[PBEsol] (110) Mg3CaSr2 surface (space group No. 123), 5.7 Å thick layer: E_surf = 0.54 J m⁻²
[HISS] Mg2Zn3Se5 (space group I-4m2): computed electronic band gap = 3.18 eV
[PBEsol] 211 MAX phase AlTi2C, substitutional Si impurity at the C site, sublattice concentration 1/8: N(E) within ~0.4 eV of EF = 0.429 states/eV per atom
[r2SCAN] PdSrSb (space group No. 109), substitutional Na impurity at the Sr site, sublattice concentration 1/10: substitution energy = 1.98 eV
[HSE06] In6La5Sr (space group No. 71), neutral In interstitial, relative to the pure elements, supercell of 24 atoms (remark: doubtful: it includes the strain energy of another functional's geometry): ΔEf = 1.49 eV
[r2SCAN] PdIr3Ca2Ge4 (space group No. 115): unit cell dimension a = 4.205 angstrom, unit-cell parameter c = 10.25 angstrom
[RPA@r2SCAN] NiRhV3Ta3 (space group No. 146): E_mix (ref. V6RhNi and Ta6RhNi, both Pm-3) = 12.20 meV per atom
[HSE06] (001) AgCeSi2 surface (space group No. 63), 8.3 Å thick layer: magnetic moment = 0.26 μB/atom
[r2SCAN] PtIrGe (space group No. 216): unit cell dimension a = 5.769 angstrom
[PET-OMAD-S (machine-learned potential)] GaRuZrSc (space group No. 99): elastic stiffness coefficient c44 = 64.27 GPa, Poisson's ratio (Voigt–Reuss–Hill average) = 0.305, vL (polycrystal) = 5.114 km/s, polycrystalline shear wave velocity = 2.710 km/s, θD from elastic constants = 348.4 K
[HSE06] SnBa2TeS6 (space group No. 31): strong-absorption onset (α = 10 μm⁻¹) = 2.045 eV
[PET-OMAD-S (machine-learned potential)] InCu5 (space group No. 65): volume per atom = 12.9 Å^3/atom